Compound  Symmetry  Functional  Enthalpy of mixing ΔH_mix from the C222 end members ZrTi3O8 and ZrHf3O8 [meV atom⁻¹]
ZrHfTi2O8  C222  DFT-PBE  14.39